Simulation summary

compound & case & theory & remark & result \\
\hline
unimolecular gas-phase decomposition of the rearranged Nb(SiH3)Cl4 monocation to Nb(SiH3)Cl3 + Cl⁺ & - & ωB97M-V//ωB97X-D3(BJ) & not checked against measurements & energy of dissociation at 0 K 8.85 eV \\
Si28B6P4O75 model of BPSG with three B and two P for every 14 Si & reaction Si-O + H2O → Si-OH + H-O of one molecule with one Si-O bond, one typical bond, r = 1.61 Å, θ(Si–O–Si) = 144°, nearest neighbors of attacked Si: 4 O, of leaving O: 2 Si & transition-state theory on r²SCAN+rVV10 & not checked against measurements; the glass is a bond-switching model; other bonds change too; no tunnelling or back reaction & log10(r/s⁻¹) for the per-bond rate r at 400 °C and an equilibrium gas pressure of 1 bar -5.0; log10(r/s⁻¹) for the per-bond rate r at 900 °C and an equilibrium gas pressure of 1 bar -0.8 \\
clean NiSi(010) surface (indexed in Pnma with b as the shortest axis) & Cl atom (bonded to Si of the surface) of reacted SiMe2Cl2 (split into C2H6ClSi (on Ni and Si) and Cl (on Si)), at a coverage of 0.89/nm² & RPBE ΔSCF on r²SCAN+rVV10 geometries & not checked against measurements; the thin slab distorts; the surface is metastable, as it has a lower form; other products may be lower & core-level Cl 2p3/2 binding-energy shift (relative to Cl bonded to Si in gaseous SiMe2Cl2, after adding the adsorbate-free surface's work function) -2.42 eV \\
gas-phase reaction Si(CH3)3(NHSi(CH3)3) + Si(O)(OSiH3)3 → Si(CH2)(CH3)2(NHSi(CH3)3) + Si(OH)(OSiH3)3 & second reactant: a molecular model of a non-bridging oxygen, which is an Si-O radical; surface modeled: silica & transition-state theory with Eckart tunneling on PW6B95-D3(BJ)//ωB97X-D3(BJ) & not checked against measurements; overstated, as the saddle lies below the reactants & decadic logarithm of the reaction rate constant in cm³ per molecule per second at 100 °C in the high-pressure limit -13.3; decadic logarithm of the reaction rate constant in cm³ per molecule per second at 200 °C in the high-pressure limit -14.3; decadic logarithm of the reaction rate constant in cm³ per molecule per second at 300 °C in the high-pressure limit -14.9; decadic logarithm of the reaction rate constant in cm³ per molecule per second at 400 °C in the high-pressure limit -15.3 \\
gas-phase reaction Si(CH3)2(N(CH3)2)2 + SiF(OSiH3)3 → SiF(CH3)2(N(CH3)2) + Si(OSiH3)3(N(CH3)2) & second reactant: a molecular model of a fluoride; surface modeled: silica & PBE0-D3(BJ)//ωB97X-D3(BJ) & not checked against measurements & enthalpy of activation at 298 K (singlet pathway, from separated reactants) 69.1 kJ/mol \\
SiH3I adsorbed on Cu(111) & - & rev-vdW-DF2 & this method missed its lab check on binding energies & ΔG of adsorption at 200 °C and a pressure of 10 Pa, harmonic adsorbate model 0.53 eV; ΔG of adsorption at 300 °C and a pressure of 10 Pa, harmonic adsorbate model 0.79 eV; ΔG of adsorption at 400 °C and a pressure of 10 Pa, harmonic adsorbate model 1.03 eV \\
gaseous SiMe2(NCO) & name: (isocyanato)dimethylsilicon & ωB97M-V//ωB97X-D3(BJ) & - & silicon 3p content of the orbital vacated by vertical electron removal 56 %; silicon 3s content of the orbital vacated by vertical electron removal 14 %; carbon 2p content of the orbital vacated by vertical electron removal 10 %; hydrogen 1s content of the orbital vacated by vertical electron removal 7 %; nitrogen 2p content of the orbital vacated by vertical electron removal 5 %; √⟨r²⟩ of the orbital emptied upon vertical ionization 1.9 Å \\
H-elimination step cyclo[C(CH2CH3)CH2CH2CH2CH2]* → cyclo[C(CH2CH3)CH2CH2CH2CH]* + H* on an Ru(0001) slab & - & rev-vdW-DF2 & this method missed its lab check; the saddle is mainly another motion than the bond's breaking & activation energy (E_a) relative to the adsorbed reactant state 0.21 eV \\
reaction MoCp(CO)2(NO)* → Mo(CO)2(NO)* + (Cp)* on Mo(110) precovered with 1.7 (Cp) per nm² & periodic surface cell of 1.75 square nanometres & harmonic transition-state theory on rev-vdW-DF2 & this method missed its lab check on clean surfaces' barriers; the barrier may be too high, as the path starts above the reactants' lowest state; may be too fast, as any rise to the separated fragments isn't counted & decadic logarithm of the reactive sticking coefficient at 300 °C in the absence of blocking by the layer 0.0 \\
amorphous InGaZnO4 (cooled at 270 K/ps) & Ga atom (bonded to 4 O; 3.55 Å from the defect) at interstitial H (charge +1; as a hydroxyl; nearest metals Ga at 2.4 Å, Zn at 2.5 Å, Zn at 2.6 Å, In at 2.9 Å and Zn at 2.9 Å) & LAK on r²SCAN geometries & such values missed their lab check; a learned potential made the glass; includes a lasting rearrangement of the glass & ⁷¹Ga QCC (C_Q) 7.9 MHz \\
monoclinic hafnium oxide & interstitial hafnium (Hf_i), q = 0 & DFT (r2SCAN) & - & Bader charge on a single Hf atom at 3.4 Å from the defect centre 2.54 e \\
near-interface O vacancy with 2 N substituted for 2 O beside it, for amorphous Al2O3 on amorphous In3GaZn2O8 & 0.4 Å deep in a-In3GaZn2O8, measured from interface 1 & TASK & one site in one model; shallow levels aren't counted; includes a wider rearrangement of the stack & equilibrium charge state for E_F = E_VBM of a-In3GaZn2O8 4 e; stable defect charge for the Fermi level at the bottom of the conduction band of amorphous In3GaZn2O8 0.00 e \\